{"compound": "ordered Cs₂AuP₀.₅As₀.₅", "space_group": "Amm2, #38", "method": "r²SCAN+D4", "remark": "doubtful", "average high-frequency dielectric constant": 6.308, "mean long-wavelength refractive index": 2.511}
{"compound": "NiPt₃Zr₄Ge₄", "space_group": "R3m, #160", "method": "DFT (PBEsol)", "formation energy [eV/atom]": -0.97}
{"compound": "HfAuZnIn", "space_group": "F-43m", "method": "DFT (LDA)", "formation energy [eV/atom]": -0.25}
{"compound": "Ni₂IrRu₃", "space_group": "P3m1, #156", "method": "AM05", "electronic density of states near the Fermi level (within about 0.2 eV) [states/eV per atom]": 1.286}
{"compound": "Ga₃TlSr₂P₄", "space_group": "Cm, #8", "method": "DFT (PBEsol)", "remark": "doubtful: it relaxed to a cell whose proportions differ from the given one's by over 8%", "highest zone-center phonon frequency of the computed cell [cm-1]": 322.6, "mixing energy relative to SrGa₂P₂ and SrTl₂P₂ in the R3̄m structure [meV per atom]": 12.74}
{"compound": "BiLi₄RbCsSb", "space_group": "Pmm2, #25", "system": "external pressure of 4 GPa", "method": "PET-OMat-S (machine-learned potential)", "mean atomic volume [Å³/atom]": 26.7}
{"compound": "Nb₂TaHfC₂", "space_group": "P3m1, #156", "system": "fixed TiTaNb₂C₂ cell", "method": "mBEEF", "electronic density of states near the Fermi level (within about 0.2 eV) [states/eV per atom]": 0.561}
{"compound": "Ga₂InTeSe₂", "space_group": "P3m1, #156", "system": "(0001) plane strained biaxially by +3.6%, remaining dimensions unchanged", "method": "rVV10", "remark": "without LO-TO splitting", "top zone-centre optical mode [cm-1]": 250}
{"compound": "GaCuSTe", "space_group": "I2₁2₁2₁, #24", "method": "SevenNet-l3i5 (machine-learned potential)", "Hill-averaged shear modulus GH [GPa]": 21.05, "isotropic Young's modulus in the Voigt–Reuss–Hill (VRH) scheme [GPa]": 56.42, "ν_VRH": 0.340, "polycrystalline P-wave velocity [km s⁻¹]": 4.090, "isotropic aggregate VS [km s⁻¹]": 2.014, "ΘD (elastic) [K]": 235.3}
{"compound": "BiIn₂Pt₄Ti₄Sb", "space_group": "I4̄, #82", "system": "+4.5% axial strain along [110] at fixed cross-section", "method": "DFT (PBEsol)", "E(ε) − E(0) [meV per atom]": 25.24, "applied uniaxial stress (σ > 0 for tension) [GPa]": 8.723}
{"compound": "LaTi3", "space_group": "Cmmm", "method": "hybrid DFT (HSE06)", "remark": "doubtful: it relaxed to a cell whose proportions differ from the given one's by over 8%", "mean atomic volume [Å³/atom]": 20.5}
{"compound": "CaP₄", "space_group": "P2₁/c, #14", "method": "DFT (r2SCAN)", "formation energy [eV/atom]": -0.60}
{"compound": "AlGa₃PN₃", "space_group": "Pm, #6", "system": "-1.6% axial strain in the [100] direction", "method": "HISS", "theoretical minimum vertical band gap [eV]": 1.465, "E(ε) − E(0) [meV per atom]": 3.362, "applied uniaxial stress (σ > 0 for tension) [GPa]": -5.204}
{"compound": "AgNaPo", "space_group": "P4/nmm, #129", "method": "PET-MAD-S 1.6 (machine-learned potential)", "mean atomic volume [Å³/atom]": 27.4}
{"compound": "PbTl₂GeBr₆", "space_group": "R3, #146", "method": "MS0", "harmonic mean of the directional hole effective masses [m_0]": 0.348}
{"compound": "Ga₂Pt₂ScMg", "space_group": "P3̄m1, #164", "method": "r²SCAN+rVV10", "remark": "doubtful: it includes the strain energy of another functional's geometry", "formation energy [eV/atom]": -0.94}
{"compound": "BiAlO₃", "space_group": "C2/m, #12", "method": "DD-r²SCANH", "theoretical bandgap energy [eV]": 4.45}
{"compound": "AgPdTi₄", "space_group": "Cmmm, #65", "method": "DFT (r2SCAN)", "wavenumber of the lowest-lying optical phonon at the Brillouin zone centre (negative if imaginary) [cm-1]": -29.98}
{"compound": "AgBa₂As", "space_group": "R3m, #160", "method": "DFT (PBEsol)", "theoretical minimum vertical band gap [eV]": 0.853}
{"compound": "MoTa₄", "space_group": "R3̄m, #166", "method": "rev-vdW-DF2", "theoretical bandgap energy [eV]": 0.00}
{"compound": "CdZn₂W₃Ge₆", "space_group": "Fmmm, #69", "method": "r²SCAN+SOC", "electronic density of states near the Fermi level (within about 0.4 eV) [states/eV per atom]": 0.571}
{"compound": "Ni₂Cu₂PdSc", "space_group": "Imm2, #44", "method": "HSEsol", "electronic density of states near the Fermi level (within about 0.4 eV) [states/eV per atom]": 0.362, "highest zone-center phonon frequency of the computed cell [cm-1]": 366.8, "mixing energy relative to ScPdNi₄ and ScPdCu₄ in the F4̄3m structure [meV per atom]": -25.78}
{"compound": "ordered Nb₀.₂₅Ta₀.₇₅", "space_group": "P4/mmm, #123", "method": "DFT (PBEsol)", "remark": "without LO-TO splitting", "top zone-centre optical mode [cm-1]": 197}
{"compound": "ordered MgS₀.₅Te₀.₅", "space_group": "R3m, #160", "system": "biaxially strained by +3% in the (0001) plane", "method": "DFT (r2SCAN)", "wavenumber of the lowest-lying optical phonon at the Brillouin zone centre (negative if imaginary) [cm-1]": 68.58, "lattice thermal conductivity (κxx + κyy + κzz)/3 at 300 K [W m-1 K-1]": 9.361, "κ_lat ⊥ c at 300 K [W m-1 K-1]": 9.996, "c-axis lattice thermal conductivity at 300 K [W m-1 K-1]": 8.092, "average κL at 300 K (isotopically pure) [W m-1 K-1]": 9.863}